Simulation summary

CsCl-type SiRu in Pm-3m, +0.8% biaxial strain in the (001) plane | AM05 | average volume per atom: 12.5 Å3/atom